We ran r2SCAN on HSE06 geometries on the aluminum–nitrogen complex (Al(Hf)–N(O)) in monoclinic HfO2 (charge -1, spin 1/2, on the O site with 3 Hf at a mean 2.08 Å, about C1 symmetry, nucleus: O with 4 Hf at 2.12 to 2.27 Å, 3.03 Å from the atom with the most spin) (remark: this charge is never the stable one; in a test radical the isotropic part was over 25% off the all-electron value) and found that its isotropic ¹⁷O hyperfine constant A_iso is -5.76 MHz and its ¹⁷O anisotropic hfi parameter (A∥ − a)/2 is -2.40 MHz. We ran r2SCAN on HSE06 geometries on the fluorine–tin complex (F(O)–Sn(Si)) in low quartz (SiO2) (charge 0, spin 1/2, about C1 symmetry, nucleus: O with 1 Si at 1.59 Å and 1 Sn at 1.97 Å, 1.97 Å from the atom with the most spin) (remark: in a test radical the isotropic part was over 25% off the all-electron value) and found that its isotropic ¹⁷O hyperfine constant A_iso is -50.9 MHz and its ¹⁷O anisotropic hfi parameter (A∥ − a)/2 is -17.0 MHz.